Computed values

Compound & Method & Result \\
\hline
CH3N(CH3)CH2CH2NCH2 adsorbed on Al-terminated NiAl(100) & rev-vdW-DF2 & smallest bond length between C of the adsorbate and Al of the surface 2.09 angstrom; smallest bond length between N of the adsorbate and Al of the surface 1.96 angstrom; length of the longest C-N bond within the adsorbed species 1.51 angstrom; C–C bond distance in the adsorbate 1.53 angstrom \\
cyclo[C(CH3)CH2CH2CHCH] on Al-terminated D0₂₃-type ZrAl3(110) & rev-vdW-DF2 & smallest bond length between C of the adsorbate and Al of the surface 2.05 angstrom; longest intra-adsorbate C-C bond length 1.55 angstrom \\
Al(CH3CH(CH2)CH3)3I adsorbed on Al/Cu-terminated η2-CuAl(001) (axes b < c < a) & rev-vdW-DF2 & smallest bond length between C of the adsorbate and Al of the surface 2.54 angstrom; smallest bond length between I of the adsorbate and Al of the surface 2.74 angstrom; length of the longest Al-C bond within the adsorbed species 2.06 angstrom; longest intra-adsorbate C-C bond length 1.54 angstrom; internal Al-I bond length of the adsorbate 2.88 angstrom \\